First-principles data

With PBEsol, we obtain for FeCoGa (space group I4mm) (remark: without LO-TO splitting) a top zone-centre optical mode of 278 cm⁻¹.

With PBEsol, we obtain for the neutral aluminum vacancy (VAl) (site 2 of 3) in Ni2AgAl3 (space group P3m1) (24-atom supercell) a density of states within about 0.4 eV of the Fermi energy of 0.558 states/eV per atom.

With PET-OMAD-S (machine-learned potential), we obtain for RhAg8 (space group I4/mmm) a bulk modulus K of 125 GPa.

Calculations on Pb5CdS6 (10-10) (space group P-3m1) (film 10.7 angstroms in thickness) with HISS+SOC (remark: doubtful: it includes the strain energy of another functional's geometry) yield a surface energy per unit area of 0.33 J/m2.

With r²SCAN+rVV10, we obtain for a gallium-on-tin substitution (GaSn) in SnSb2Te4 (space group R-3m) (on 1 of 4 sublattice sites) an a of 4.300 Å, a lattice parameter c of 41.68 Å, a ⟨d_NN⟩ (dopant site, 6-fold coordination) of 3.039 Å and an atomic volume change ΔΩ/Ω_0 of -2.432 %.

With PBEsol, we obtain for IrRh3 (111) (space group Pm-3m) (film 10.9 angstroms in thickness) a work function φ of 5.38 eV.

Calculations on Nb2NiAs (space group P21/m) with SevenNet-0 (machine-learned potential) yield a lowest Γ-point phonon frequency excluding acoustic modes (imaginary reported as negative) of 89.81 cm⁻¹.

With SOGGA, we obtain for Rb2LiTiCl6 (10-10) (space group P-3m1) (film 6.0 angstroms in thickness) (remark: doubtful: it includes the strain energy of another functional's geometry) a surface energy per unit area of 0.11 J/m2.